DFT results

Sn3Te2I2 (C2/m) was studied in r2SCAN+rVV10 shifted to the HSE06 gap, where its long-wavelength index of refraction equals 4.01, its ε_inf equals 16.1, its real part of the complex refractive index at 589 nm equals 5.16, its double refraction at long wavelengths equals 0.996, its birefringence value (Δn) at λ = 589 nm equals 1.221 and its threshold energy for direct absorption of 1 per micrometer equals 1.05 eV.

Rb2VBr4 (I4/mmm) was studied in r2SCAN+U+rVV10 shifted to the HSE06 gap, where its long-wavelength index of refraction equals 1.74, its ε_inf equals 3.02, its real part of the complex refractive index at 589 nm equals 1.77, its double refraction at long wavelengths equals 0.000, its birefringence value (Δn) at λ = 589 nm equals 0.001 and its Abbe number equals 35.

CeNbN3 (P21/m) was studied in r2SCAN shifted to the HSE06 gap, where its long-wavelength index of refraction equals 2.96, its ε_inf equals 8.74, its real part of the complex refractive index at 589 nm equals 3.67, its double refraction at long wavelengths equals 0.162, its birefringence value (Δn) at λ = 589 nm equals 0.412 and its threshold energy for direct absorption of 1 per micrometer equals 2.19 eV.

Within r2SCAN+rVV10 shifted to the HSE06 gap, RbCu2Sc3Te6 (C2/m) is found to have a long-wavelength index of refraction of 3.16, an ε_inf of 9.97, a real part of the complex refractive index at 589 nm of 3.85, a double refraction at long wavelengths of 0.164, a birefringence value (Δn) at λ = 589 nm of 0.770 and a threshold energy for direct absorption of 1 per micrometer of 1.14 eV.

Within r2SCAN shifted to the HSE06 gap, LaInO3 (Imma) is found to have a long-wavelength index of refraction of 2.05, an ε_inf of 4.19, a real part of the complex refractive index at 589 nm of 2.09, a double refraction at long wavelengths of 0.070, a birefringence value (Δn) at λ = 589 nm of 0.074 and an Abbe number of 34.

RbGe3NbO9 (P-6c2) was studied in r2SCAN shifted to the HSE06 gap, where its long-wavelength index of refraction equals 1.74, its ε_inf equals 3.04, its real part of the complex refractive index at 589 nm equals 1.78, its double refraction at long wavelengths equals 0.038, its birefringence value (Δn) at λ = 589 nm equals 0.045 and its Abbe number equals 35.

Within r2SCAN+rVV10 shifted to the HSE06 gap, C16H26O2S2 (P-1) is found to have a long-wavelength index of refraction of 1.72, an ε_inf of 2.95, a real part of the complex refractive index at 589 nm of 1.75, a double refraction at long wavelengths of 0.197, a birefringence value (Δn) at λ = 589 nm of 0.226 and an Abbe number of 31.

Within r2SCAN+rVV10 shifted to the HSE06 gap, PmBr2Cl (Cmcm) is found to have a long-wavelength index of refraction of 2.01, an ε_inf of 4.03, a real part of the complex refractive index at 589 nm of 2.06, a double refraction at long wavelengths of 0.100, a birefringence value (Δn) at λ = 589 nm of 0.113 and an Abbe number of 28.

Within r2SCAN+rVV10 shifted to the HSE06 gap, Ga2SbP (P-4m2) is found to have a long-wavelength index of refraction of 3.40, an ε_inf of 11.5, a real part of the complex refractive index at 589 nm of 3.93, a double refraction at long wavelengths of 0.058, a birefringence value (Δn) at λ = 589 nm of 0.020 and a threshold energy for direct absorption of 1 per micrometer of 1.02 eV.

Zn2VO(PO4)2 (I4cm) was studied in r2SCAN+U shifted to the HSE06 gap, where its long-wavelength index of refraction equals 1.67, its ε_inf equals 2.80, its real part of the complex refractive index at 589 nm equals 1.69, its double refraction at long wavelengths equals 0.087, its birefringence value (Δn) at λ = 589 nm equals 0.092 and its Abbe number equals 54.

Within r2SCAN+rVV10 shifted to the HSE06 gap, BSF (P21/m) is found to have a long-wavelength index of refraction of 1.90, an ε_inf of 3.61, a real part of the complex refractive index at 589 nm of 1.94, a double refraction at long wavelengths of 0.276, a birefringence value (Δn) at λ = 589 nm of 0.309 and an Abbe number of 34.

Within r2SCAN shifted to the HSE06 gap, Ba3In2O4S2 (I4/mmm) is found to have a long-wavelength index of refraction of 2.21, an ε_inf of 4.89, a real part of the complex refractive index at 589 nm of 2.37, a double refraction at long wavelengths of 0.019, a birefringence value (Δn) at λ = 589 nm of 0.128 and a threshold energy for direct absorption of 1 per micrometer of 1.39 eV.